Simulation summary

HfZrMn4 (F-43m); PBEsol+SOC; near-Fermi-level density of states (DOS, window half-width ≈ 0.2 eV): 1.080 states/eV per atom; max. atomic spin moment m_s: 0.775 μ_B; highest atom-resolved orbital moment m_L in absolute value: 0.010 μ_B